Nb4Au [Fmmm] (-2.4% uniaxial strain along [001]) was studied in PBEsol, where its mean atomic volume equals 17.2 Å³/atom. Within r2SCAN+SOC, Zr6ZnBi2 [P-62m] is found to have a mean atomic volume of 22.7 Å³/atom. Within TPSS, SnTiO3 [I4/m] (remark: doubtful: it includes the strain energy of another functional's geometry) is found to have a formation energy per atom of -2.36 eV atom⁻¹. Within PBEsol+SOC, fluorite AmO2 (+1.5% biaxial strain in the (001) plane) (remark: doubtful) is found to have an electronic DOS in a window of about ±0.2 eV centered on the Fermi energy of 1.078 states/eV per atom.